First-principles data

sodium copper sulfide (NaCu5S6) (R-3m) was studied in r²SCAN, where its density equals 4.36 g cm⁻³, its cohesive energy per atom equals 3.58 eV per atom and its N(E_F) equals 0.30 per eV per atom.

magnesium aluminum selenide (MgAl2Se4) (R-3m) was studied in r²SCAN+rVV10, where its density equals 3.90 g cm⁻³, its E_hull (compound itself excluded from the hull) equals 23 meV/atom and its cohesive energy per atom equals 4.00 eV per atom.

Within r²SCAN, lanthanum ruthenium silicide (La6RuSi3) (Immm) is found to have a V/N of 28 Å3/atom.

Within HSE06, rubidium potassium sodium sulfide (Rb2KNaS4) (C2) is found to have a calculated minimum vertical gap between the valence and conduction bands of 3.16 eV.

Within r²SCAN, lutetium manganese silicide (LuMnSi2) (I41/amd) is found to have a magnetic moment of 0.5 μB per atom.

S2O3Cl4 (P1) was studied in rev-vdW-DF2, where its magnetic moment equals 0.0 μB per atom.

Within r²SCAN+U, lithium lanthanum nickel oxide (Li2LaNiO4) (I-42m) is found to have a density of 4.99 g cm⁻³ and an E_hull (compound itself excluded from the hull) of 102 meV/atom.

Li2PO2N (Cmc21) was studied in r²SCAN, where its V/N equals 10 Å3/atom.